Simulation summary

Zn2Co4Fe in Cmmm by DFT (r2SCAN) => Im ε_inter at ħω = 0.5 eV 95, Im ε_inter at ħω = 0.75 eV 42, Im ε_inter at ħω = 1 eV 33, Im ε_inter at ħω = 1.25 eV 21, Im ε_inter at ħω = 1.5 eV 20, Im ε_inter at ħω = 2 eV 17
ScHfIrAu in P4mm by DFT (r2SCAN) => Im ε_inter at ħω = 3 eV 7.8, Im ε_inter at ħω = 5 eV 14
ZnRhCa4 in C2/c by DFT (r2SCAN) => Im ε_inter at ħω = 0.5 eV 83, Im ε_inter at ħω = 0.75 eV 50, Im ε_inter at ħω = 1 eV 35, Im ε_inter at ħω = 1.25 eV 22, Im ε_inter at ħω = 1.5 eV 17, Im ε_inter at ħω = 2 eV 9.2
Zr2Ni4ZnAl in P-3m1 by DFT (r2SCAN) => Im ε_inter at ħω = 3 eV 14, Im ε_inter at ħω = 5 eV 9.3
Au4Ag4Pd in I4/mmm by DFT (r2SCAN) => Im ε_inter at ħω = 0.5 eV 114, Im ε_inter at ħω = 0.75 eV 41, Im ε_inter at ħω = 1 eV 16, Im ε_inter at ħω = 1.25 eV 9.5, Im ε_inter at ħω = 1.5 eV 7.8, Im ε_inter at ħω = 2 eV 8.8
Ni3As2Se2 in C2/m by DFT (r2SCAN) => Im ε_inter at ħω = 3 eV 13, Im ε_inter at ħω = 5 eV 5.9
ZnNi6B3 in Cmc21 by DFT (r2SCAN) => Im ε_inter at ħω = 0.5 eV 110, Im ε_inter at ħω = 0.75 eV 55, Im ε_inter at ħω = 1 eV 37, Im ε_inter at ħω = 1.25 eV 28, Im ε_inter at ħω = 1.5 eV 24, Im ε_inter at ħω = 2 eV 18
BiIrSc in F-43m by DFT (r2SCAN) => Im ε_inter at ħω = 0.5 eV 7.4, Im ε_inter at ħω = 0.75 eV 25, Im ε_inter at ħω = 1 eV 9.4, Im ε_inter at ħω = 1.25 eV 4.0, Im ε_inter at ħω = 1.5 eV 2.5, Im ε_inter at ħω = 2 eV 6.2
GaSc2CaO in P4/mmm by DFT (r2SCAN) => Im ε_inter at ħω = 0.5 eV 1.2, Im ε_inter at ħω = 0.75 eV 2.1, Im ε_inter at ħω = 1 eV 13, Im ε_inter at ħω = 1.25 eV 19, Im ε_inter at ħω = 1.5 eV 27, Im ε_inter at ħω = 2 eV 23
Zn4AgMn in P4/mmm by DFT (r2SCAN) => Im ε_inter at ħω = 0.5 eV 70, Im ε_inter at ħω = 0.75 eV 53, Im ε_inter at ħω = 1 eV 34, Im ε_inter at ħω = 1.25 eV 25, Im ε_inter at ħω = 1.5 eV 23, Im ε_inter at ħω = 2 eV 20
Pd2Y3 in P4/mbm by DFT (r2SCAN) => Im ε_inter at ħω = 0.5 eV 98, Im ε_inter at ħω = 0.75 eV 53, Im ε_inter at ħω = 1 eV 36, Im ε_inter at ħω = 1.25 eV 28, Im ε_inter at ħω = 1.5 eV 24, Im ε_inter at ħω = 2 eV 15
NbTi2N in R-3m by DFT (r2SCAN) => Im ε_inter at ħω = 3 eV 17, Im ε_inter at ħω = 5 eV 11
Ni2HfSc in Amm2 by DFT (r2SCAN) => Im ε_inter at ħω = 3 eV 13, Im ε_inter at ħω = 5 eV 9.3
Cu3AsSe4 in P-43m by DFT (r2SCAN) => Im ε_inter at ħω = 0.5 eV 13, Im ε_inter at ħω = 0.75 eV 14, Im ε_inter at ħω = 1 eV 8.9, Im ε_inter at ħω = 1.25 eV 6.8, Im ε_inter at ħω = 1.5 eV 6.8, Im ε_inter at ħω = 2 eV 7.5
Al3AgPd2 in P4/mmm by DFT (r2SCAN) => Im ε_inter at ħω = 0.5 eV 33, Im ε_inter at ħω = 0.75 eV 7.9, Im ε_inter at ħω = 1 eV 3.9, Im ε_inter at ħω = 1.25 eV 3.1, Im ε_inter at ħω = 1.5 eV 2.9, Im ε_inter at ħω = 2 eV 12
Zn7PtLa2 in P-4m2 by DFT (r2SCAN) => Im ε_inter at ħω = 0.5 eV 111, Im ε_inter at ħω = 0.75 eV 54, Im ε_inter at ħω = 1 eV 36, Im ε_inter at ħω = 1.25 eV 28, Im ε_inter at ħω = 1.5 eV 23, Im ε_inter at ħω = 2 eV 14
Pt2Pd4Mg in C2/m by DFT (r2SCAN) => Im ε_inter at ħω = 3 eV 11, Im ε_inter at ħω = 5 eV 4.6
PtSc2 in Pnma by DFT (r2SCAN) => Im ε_inter at ħω = 3 eV 9.2, Im ε_inter at ħω = 5 eV 10
AgBa2Ge2Si in Fmmm by DFT (r2SCAN) => Im ε_inter at ħω = 0.5 eV 11, Im ε_inter at ħω = 0.75 eV 25, Im ε_inter at ħω = 1 eV 16, Im ε_inter at ħω = 1.25 eV 13, Im ε_inter at ħω = 1.5 eV 13, Im ε_inter at ħω = 2 eV 15
Sc3Ni4Zn in R-3m by DFT (r2SCAN) => Im ε_inter at ħω = 0.5 eV 77, Im ε_inter at ħω = 0.75 eV 28, Im ε_inter at ħω = 1 eV 14, Im ε_inter at ħω = 1.25 eV 12, Im ε_inter at ħω = 1.5 eV 9.6, Im ε_inter at ħω = 2 eV 9.9
RhAu2Zn5 in I4/mmm by DFT (r2SCAN) => Im ε_inter at ħω = 3 eV 12, Im ε_inter at ħω = 5 eV 7.4
Zn2Ca3Si3 in Cmcm by DFT (r2SCAN) => Im ε_inter at ħω = 3 eV 12, Im ε_inter at ħω = 5 eV 7.0
Ga4Cu6La in P-6m2 by DFT (r2SCAN) => Im ε_inter at ħω = 3 eV 11, Im ε_inter at ħω = 5 eV 8.0
Ta3CSe3 in R-3 by r2SCAN+rVV10 => Im ε_inter at ħω = 0.5 eV 16, Im ε_inter at ħω = 0.75 eV 18, Im ε_inter at ħω = 1 eV 19, Im ε_inter at ħω = 1.25 eV 21, Im ε_inter at ħω = 1.5 eV 16, Im ε_inter at ħω = 2 eV 11
MgCu2Ga4 in C2/m by DFT (r2SCAN) => Im ε_inter at ħω = 0.5 eV 84, Im ε_inter at ħω = 0.75 eV 67, Im ε_inter at ħω = 1 eV 57, Im ε_inter at ħω = 1.25 eV 52, Im ε_inter at ħω = 1.5 eV 45, Im ε_inter at ħω = 2 eV 33
PtPdRhHf in Pmmm by DFT (r2SCAN) => Im ε_inter at ħω = 0.5 eV 22, Im ε_inter at ħω = 0.75 eV 27, Im ε_inter at ħω = 1 eV 22, Im ε_inter at ħω = 1.25 eV 18, Im ε_inter at ħω = 1.5 eV 15, Im ε_inter at ħω = 2 eV 23
LiSi in I41/a by DFT (r2SCAN) => Im ε_inter at ħω = 3 eV 17, Im ε_inter at ħω = 5 eV 10
Ba8Ag2Au3 in Cmmm by DFT (r2SCAN) => Im ε_inter at ħω = 3 eV 5.3, Im ε_inter at ħω = 5 eV 4.3
Fe6Ti5Zr in Cmmm by DFT (r2SCAN) => Im ε_inter at ħω = 0.5 eV 24, Im ε_inter at ħω = 0.75 eV 22, Im ε_inter at ħω = 1 eV 20, Im ε_inter at ħω = 1.25 eV 18, Im ε_inter at ħω = 1.5 eV 22, Im ε_inter at ħω = 2 eV 35
RhPtSn4 in P4/mmm by DFT (r2SCAN) => Im ε_inter at ħω = 0.5 eV 31, Im ε_inter at ħω = 0.75 eV 24, Im ε_inter at ħω = 1 eV 22, Im ε_inter at ħω = 1.25 eV 21, Im ε_inter at ħω = 1.5 eV 20, Im ε_inter at ħω = 2 eV 19
Sn2PdRuSr in P4/nmm by DFT (r2SCAN) => Im ε_inter at ħω = 3 eV 7.2, Im ε_inter at ħω = 5 eV 7.6
LaCu4P3 in P4/nmm by DFT (r2SCAN) => Im ε_inter at ħω = 3 eV 18, Im ε_inter at ħω = 5 eV 7.8